DFT results

At the r2SCAN meta-GGA level, trigonal TiVInC in No. 164 shows a Ti-3d N(EF) per eV per Ti atom of 0.52, a V-3d N(EF) per eV per V atom of 1.23, an In-5s N(EF) per eV per In atom of 0.018, an In-5p N(EF) per eV per In atom of 0.16 and a C-2p N(EF) per eV per C atom of 0.039.
At the r2SCAN meta-GGA level, orthorhombic Zr₃Ti₂Rh₃ in No. 71 shows a Zr-4d N(EF) per eV per Zr atom of 0.74, a Ti-3d N(EF) per eV per Ti atom of 0.89 and a Rh-4d N(EF) per eV per Rh atom of 0.50.
At the r2SCAN meta-GGA level, rhombohedral Mg₃Sn₂ in No. 167 shows a Sn-5s N(EF) per eV per Sn atom of 0.016 and a Sn-5p N(EF) per eV per Sn atom of 0.32.
At the r2SCAN meta-GGA level, rhombohedral ScZr₂Ag₆ in No. 166 shows a Sc-3d N(EF) per eV per Sc atom of 1.73, a Zr-4d N(EF) per eV per Zr atom of 1.48 and an Ag-4d N(EF) per eV per Ag atom of 0.061.
At the r2SCAN meta-GGA level, tetragonal HfTi₈ in No. 139 shows a Hf-5d N(EF) per eV per Hf atom of 1.11 and a Ti-3d N(EF) per eV per Ti atom of 1.35.
At the r2SCAN meta-GGA level, BaMgIrAl2 in P4/mmm shows a Ba-5d N(EF) per eV per Ba atom of 0.85, an Ir-5d N(EF) per eV per Ir atom of 0.29 and an Al-3p N(EF) per eV per Al atom of 0.18.
According to r2SCAN meta-GGA, hexagonal Y₃Ir₂PtIn₃ in No. 189 has an Y-4d N(EF) per eV per Y atom of 0.65, an Ir-5d N(EF) per eV per Ir atom of 0.40, a Pt-5d N(EF) per eV per Pt atom of 0.20, an In-5s N(EF) per eV per In atom of 0.039 and an In-5p N(EF) per eV per In atom of 0.52.
According to r2SCAN meta-GGA, trigonal MgNb₃Co₈ in No. 156 has a Nb-4d N(EF) per eV per Nb atom of 0.88 and a Co-3d N(EF) per eV per Co atom of 1.03.
At the r2SCAN meta-GGA level, tetragonal Sc₂TiPtN in No. 123 shows a Sc-3d N(EF) per eV per Sc atom of 0.44, a Ti-3d N(EF) per eV per Ti atom of 0.88, a Pt-5d N(EF) per eV per Pt atom of 0.23 and a N-2p N(EF) per eV per N atom of 0.042.
According to r2SCAN meta-GGA, rhombohedral SrCa₂Al₉ in No. 166 has a Sr-4d N(EF) per eV per Sr atom of 0.48, a Ca-3d N(EF) per eV per Ca atom of 0.34 and an Al-3p N(EF) per eV per Al atom of 0.31.
At the r2SCAN meta-GGA level, tetragonal ScPdCuSi₂ in No. 119 shows a Sc-3d N(EF) per eV per Sc atom of 0.57, a Pd-4d N(EF) per eV per Pd atom of 0.18, a Cu-3d N(EF) per eV per Cu atom of 0.12 and a Si-3p N(EF) per eV per Si atom of 0.24.
At the r2SCAN meta-GGA level, tetragonal TaPd₉Al₂ in No. 123 shows a Ta-5d N(EF) per eV per Ta atom of 0.33, a Pd-4d N(EF) per eV per Pd atom of 0.31 and an Al-3p N(EF) per eV per Al atom of 0.12.